(11-20)-oriented TiTaC surface (space group R3m), 4.6 Å thick film
functional: DFT-PBEsol
mean distance to the closest neighbouring atom: 2.050 Å
separation of the film's two opposite outermost atomic planes: 3.120 Å
minimum nearest-neighbour distance: 2.007 Å

ZnCdSe<sub>2</sub> (space group P3m1), Al-on-Zn substitution (site 1 of 2), 1-in-8 replacement
functional: PET-OMat-S (machine-learned potential)
substitution energy E<sub>sub</sub>: 0.23 eV

Au3Ag3In2 (space group P2), neutral In vacancy, 32-atom cell
functional: DFT-r2SCAN
mean outward displacement of first-shell atoms from the defect site: -0.084 Å
displacement d<sub>max</sub> of the most displaced host atom: 0.271 Å

BiFe2AlO6 (space group R3), neutral Al vacancy, 40-atom cell
functional: DFT-PBE
remark: doubtful
calculated largest gap near E<sub>F</sub>: 0.298 eV
calculated HOMO-LUMO gap: 0.298 eV

(11-20)-oriented zinc silicon nitride surface (space group P3m1), 13.8 Å thick film
functional: r2SCAN+D3(BJ)
surface formation energy: 1.37 J/m2

In5NP2As2 (space group R3m), (11-20) surface, 4.2 Å film
functional: DFT-PBE
E<sub>vac</sub> − E<sub>VBM</sub>: 5.32 eV

(100)-oriented AgLiS surface (space group Cmcm), 4.5 Å thick film
functional: PBE0@PBE
calculated smallest valence-to-conduction band gap at the same k-point: 4.270 eV

BiSbTeSe2, sheet
functional: PBE+D3(BJ)
calculated band gap: 0.61 eV

(100)-oriented LiLaBi<sub>2</sub> surface (space group P4/nmm), 9.1 Å thick film
functional: DFT-PBE
DOS within ~0.2 eV of E<sub>F</sub>: 0.425 states/eV per atom

ZrSnS<sub>4</sub> (space group P2/m), 2D sheet, 2 monolayers
functional: DFT-HSE06
calculated smallest valence-to-conduction band gap at the same k-point: 1.765 eV

Sr<sub>4</sub>As<sub>2</sub>O (space group I4/mmm), La-on-Sr substitution (10-fold site), 1-in-20 replacement
functional: DFT-PBEsol
a: 4.790 Å
c-axis lattice parameter: 16.33 Å
average distance from the impurity site to the 2 nearest atoms: 2.703 Å
relative change in mean atomic volume: 0.206 %

Sb<sub>4</sub>S<sub>3</sub>Te<sub>3</sub> (space group Cm)
functional: revPBE+D3
hole effective mass (harmonic mean over directions): 0.136 m₀

(11-20)-oriented IGZO surface (space group R3m), 8.4 Å thick film
functional: PBE+D3
EA: 4.70 eV

(11-20)-oriented Mg<sub>2</sub>SSe surface (space group R-3m), 7.5 Å thick film
functional: MACE-MPA-0 (machine-learned potential)
surface formation energy: 0.62 J/m2

Janus PtSSe (space group P3m1), Cl-on-S substitution, dopant: Cl, 16.7%
functional: rev-vdW-DF2
remark: doubtful
DOS within ~0.4 eV of E<sub>F</sub>: 0.283 states/eV per atom

δ-molybdenum mononitride (space group P6<sub>3</sub>mc), neutral native N interstitial, Mo-rich environment, 32 atoms per supercell
functional: DFT-PBEsol
E<sub>form</sub>: 8.20 eV

TlGaTeS (space group R3m)
functional: PBE+D3(BJ)
density of states at the Fermi level: 0.233 states/eV per atom

Ta<sub>6</sub>SnPb (space group Pm-3)
functional: PET-OMat-S (machine-learned potential)
ΔE<sub>f</sub>: 0.12 eV/atom

Si<sub>4</sub>C (space group I-4m2)
functional: GFN1-xTB (tight binding)
DOS within ~0.4 eV of E<sub>F</sub>: 0.141 states/eV per atom

cubic BAs (space group F-43m), (110) surface, 15.3 Å film
functional: DFT-PBE
surface formation energy: 1.47 J/m2

BaCl2, (001) film, about 9 Å thick, with F for the outermost Cl
functional: DFT-HSE06
E<sub>vac</sub> − E<sub>VBM</sub>: 6.99 eV

(11-20)-oriented SrCaSTe surface (space group R3m), 8.8 Å thick film
functional: PBE0@PBE
EA: 1.80 eV

Janus SnSSe (space group P3m1), sheet, 3 layers
functional: SCAN
remark: doubtful
EA: 5.82 eV

HfTiO4 (space group P21), (001) surface, 15.1 Å film
functional: DFT-PBE
E<sub>vac</sub> − E<sub>VBM</sub>: 4.37 eV